Q: What does r2SCAN give for Y<sub>2</sub>Co (10-1) (space group C2/m, no. 12) (top layer Y, then Y and Co)?
A: The surface energy is 0.95 J/m2.

Task: estimate the r2SCAN result for the (110) surface of VW3 (space group Fm-3m) (ending in VW3 over VW3).
Answer: surface energy 3.44 J/m2

Q: What does r²SCAN+rVV10 give for the (101) surface of Pr4N2Te3 (space group Pnma) (ending in 2 Te over Te)?
A: The surface energy is 0.63 J/m2.

Task: estimate the r2SCAN result for Mn<sub>3</sub>Pd<sub>7</sub> (100) (space group C2/m, no. 12) (top layer Pd, then Mn).
Answer: surface energy 1.70 J/m2